DFT results

BaSrZr₂As₄ (P6̄m2), superlattice period 1 + 1 | rSCAN | DOS near E_F (about ±0.4 eV) 0.173 states/eV per atom
Nb₂NiPtGe₂ (P2₁/c), superlattice period 2 + 2 | DFT-r2SCAN | DOS near E_F (about ±0.4 eV) 0.551 states/eV per atom
Hf₂Ru₂SiGe (P6̄m2), superlattice period 2 + 2 | r2SCAN+SOC | DOS near E_F (about ±0.4 eV) 0.599 states/eV per atom
CuNi (P-6m2), 3 + 3 superlattice | DFT-PBEsol | DOS near E_F (about ±0.4 eV) 1.016 states/eV per atom | spin polarisation of the electronic states near the Fermi level -50.25 % | largest atomic spin magnetic moment 0.648 Bohr magnetons